Calculated properties

Within r²SCAN, Mg₂Pd₆Ag (space group P4₂/mnm) is found to have a CIELAB lightness L* of 81, an a* value of 1, a b* (CIELAB color) of 4 and a chroma (C*_ab) of 4.
La₃CuN (space group P4/mbm) was studied in r2SCAN+rVV10, where its ΔE_f equals -0.64 eV per atom.
Within r2SCAN+rVV10, Tl₃Ce₂NpSe₆ (space group C2/m) is found to have an electron m* at 6° relative to the a axis of 11 m0, a b-axis electron effective mass of 14 m0 and a m_e* (6° from c*) of 17 m0.
Within r²SCAN, LiCuAu2 (space group P4/mmm) is found to have a number of electrons in occupied 3d states per Cu atom of 9.8, a mean energy of the filled copper 3d states measured from the Fermi level of -2.62 eV, a number of electrons in occupied 5d states per Au atom of 9.8 and a mean energy of the filled gold 5d states measured from the Fermi level of -4.77 eV.
Sr₂NbMoO₆ (space group Fm3̄m) was studied in r2SCAN+U shifted to the HSE06 gap, where its refractive index extrapolated to infinite wavelength equals 2.47, its optical dielectric constant equals 6.11, its n at 589 nm equals 3.17, its direct absorption edge (α = 1 μm⁻¹) equals 2.25 eV, its calculated offset of the absorption onset above the band gap equals 1.31 eV and its direct absorption edge (α = 10 μm⁻¹) equals 2.37 eV.
Within r²SCAN, the 99Ru Mössbauer spectrum of Sr2RuPdN (space group P4/mmm) is found to have a Ru Mössbauer isomer shift with respect to ruthenium metal of 0.04 mm/s, a nuclear quadrupole coupling constant of ruthenium of -1.73 mm/s, a V_zz(Ru) of -22.3 ×10²¹ V/m² and a Ru-site field-gradient asymmetry parameter of 0.00.
Within r²SCAN, LiTaO3 (space group P-1) is found to have a band gap pressure coefficient of 2.2 meV/GPa, a calculated dE_g/d ln V of -0.15 eV, a calculated rate of change of the minimum vertical gap with the natural logarithm of volume of -0.15 eV and a bulk modulus of elasticity of 67.4 GPa. When LiTaO3 (trigonal, R3c) is measured, the bulk modulus is 126.36 GPa (298 K, Hill average of measured adiabatic single-crystal elastic constants).
K₃Ag (space group Fm3̄m) was studied in r²SCAN, where its wavelength of the reflectance dip equals 390 nm and its minimum reflectance of the dip equals 36 %.
Na5Pr4Si4O16F (space group I-4) was studied in r²SCAN, where its ΔE_f equals -3.12 eV per atom.
RbCON₄H (space group P1̄) was studied in r²SCAN, where its calculated direct gap E_g^dir equals 4.17 eV.
LiCrAs₂O₇ (space group C2) was studied in r2SCAN+U, where its ΔE_f equals -1.83 eV per atom.
HgCdCl₂ (space group R3̄m) was studied in r2SCAN+rVV10, where its atomic volume equals 27.7 Å³/atom.
Within r²SCAN, LiNpSe₂ (space group R3̄m) is found to have a m_e* in the ab plane of 0.29 m0 and an electron effective mass m_e* along the c direction of 0.53 m0.
LiAg₃HfS₄ (space group P4̄3m) was studied in r2SCAN shifted to the HSE06 gap, where its refractive index extrapolated to infinite wavelength equals 2.27, its optical dielectric constant equals 5.17, its n at 589 nm equals 2.40, its direct absorption edge (α = 1 μm⁻¹) equals 2.90 eV, its calculated offset of the absorption onset above the band gap equals 0.43 eV and its direct absorption edge (α = 10 μm⁻¹) equals 3.98 eV.
Within r²SCAN, MgIn₅Ga₂ (space group I4/mmm) is found to have a ΔE_f of 0.06 eV per atom.
Within r²SCAN, Sr₂Ag₃GaGe₄ (space group P4̄m2) is found to have a number of electrons in occupied 4s states per Ge atom of 1.6, a mean energy of the filled germanium 4s states measured from the Fermi level of -8.38 eV, a number of electrons in occupied 4p states per Ge atom of 3.2 and a mean energy of the filled germanium 4p states measured from the Fermi level of -2.77 eV.
Ba₃Fe₂TiO₉ (space group P3̄m1) was studied in HSE06, where its calculated direct gap E_g^dir equals 1.71 eV.
Within r²SCAN, Ti5Co6Al (space group Immm) is found to have a modulus of rigidity (G) of 99.6 GPa, a Young modulus of 249 GPa, a Poisson coefficient of 0.25, a ρ of 6.58 g cm⁻³, a bulk modulus of elasticity of 166 GPa and a universal elastic anisotropy (A_U) of 0.02.
Within r²SCAN, Y₃Sc₂Al₃ (space group Immm) is found to have a real part of the dielectric constant at a wavelength of 633 nm of 2.8 and an imaginary part of the dielectric function at 633 nm of 25.
Y₃PdO (space group Cmcm) was studied in r²SCAN, where its mean atoms-in-molecules (AIM) charge on Y equals 1.41 e, its mean atoms-in-molecules (AIM) charge on Pd equals -2.47 e and its mean atoms-in-molecules (AIM) charge on O equals -1.57 e.
Within r²SCAN, MgZn₂Sb₂ (space group P3̄m1) is found to have a density of states at the Fermi level of 0.11 per eV per atom.
Within r²SCAN, Li₄CuZnGa₂ (space group P4̄m2) is found to have a density of states at the Fermi level of 0.26 per eV per atom.
TlBa2Cu2CmO7 (space group Pmm2) was studied in r²SCAN, where its effective mass of holes in the c direction equals 2.6 m0 and its m*_h,a equals 2.6 m0.
Within r²SCAN, W₂MnFe₃ (space group R3̄m) is found to have an atomic volume of 12.8 Å³/atom.
Sr₂PtCu₃Sb₄ (space group P4̄m2) was studied in r²SCAN, where its mean Sr Bader volume equals 19.4 Å³, its mean Pt Bader volume equals 25.4 Å³, its mean Cu Bader volume equals 16.6 Å³ and its mean Sb Bader volume equals 28.1 Å³.
ZrTi (space group Amm2) was studied in r²SCAN, where its real part of the dielectric constant at a wavelength of 633 nm equals -2.3 and its imaginary part of the dielectric function at 633 nm equals 26.
Within r²SCAN, Ba₂Re₆S₁₁ (space group R3̄c) is found to have a m_e* in the ab plane of 5.2 m0 and an electron effective mass m_e* along the c direction of 3.5 m0.
Eu₆In₂NH (space group Fm3̄m) was studied in r2SCAN+rVV10, where its number of electrons in occupied 5p states per In atom equals 2.2, its mean energy of the filled indium 5p states measured from the Fermi level equals -1.01 eV, its number of electrons in occupied 2p states per N atom equals 3.9, its mean energy of the filled nitrogen 2p states measured from the Fermi level equals -3.01 eV, its number of electrons in occupied 1s states per H atom equals 1.2 and its mean energy of the filled hydrogen 1s states measured from the Fermi level equals -4.67 eV.
Within r2SCAN+U, Na₂UNpO₆ (space group P2₁/c) is found to have a ΔE_f of -2.99 eV per atom.
Within r²SCAN, V12Pt3As (space group Pmmm) is found to have a V-3d N(E_F) per eV per V atom of 1.38, a Pt-5d N(E_F) per eV per Pt atom of 0.48, an As-4s N(E_F) per eV per As atom of 0.016 and an As-4p N(E_F) per eV per As atom of 0.11.
CuNpO₄ (space group P2₁/c) was studied in r²SCAN, where its electron m* at 10° relative to the a axis equals 1.6 m0, its b-axis electron effective mass equals 2.0 m0 and its m_e* (10° from c*) equals 7.5 m0.
Within r²SCAN, Ba₂LaTeO₆ (space group I4/m) is found to have a density of states at the Fermi level of 0.26 per eV per atom.